Cu1 Ni3 (Pmm2, no. 25)
functional: GGA-PBEsol
orbital magnetic moment of the most magnetic element: 0.041 Bohr magnetons

Co4 Fe1 Sn1 Zn2 (P4/mmm, no. 123)
functional: r²SCAN
remark: doubtful
orbital magnetic moment of the most magnetic element: 0.047 Bohr magnetons

Al3 Fe2 (P-3m1, no. 164)
functional: GGA-PBEsol
remark: not the ground state
orbital magnetic moment of the most magnetic element: 0.073 Bohr magnetons
Hill-averaged Poisson ratio: 0.291
longitudinal sound speed in the polycrystalline material: 6.600 km/s
transverse acoustic velocity v_T in polycrystalline form: 3.583 km/s
elastic Debye temperature θ_D: 492.9 K

CrAu3 (Pm-3m), +2% biaxial strain in the (001) plane, other dimensions held
functional: DFT-LDA
orbital magnetic moment of the most magnetic element: -0.020 Bohr magnetons
strain energy: 13.70 meV atom⁻¹
average in-plane normal stress (+ tensile, − compressive): 6.479 GPa

C1 Mn6 N2 (P-31m, no. 162), at a pressure of 5 GPa
functional: r²SCAN
remark: doubtful
orbital magnetic moment of the most magnetic element: 0.015 Bohr magnetons

Co1 In1 Mn1 (I4mm, no. 107)
functional: DFT-LDA
orbital magnetic moment of the most magnetic element: 0.022 Bohr magnetons

Mn4 N1 (Pm-3m, no. 221)
functional: r²SCAN
remark: doubtful
orbital magnetic moment of the most magnetic element: 0.002 Bohr magnetons

Cr1 Fe1 Ir2 (Pmmm, no. 47), +3% equibiaxial strain in (001)
functional: GGA-PBEsol
remark: doubtful
orbital magnetic moment of the most magnetic element: 0.093 Bohr magnetons
strain energy: 44.24 meV atom⁻¹
average in-plane normal stress (+ tensile, − compressive): 17.47 GPa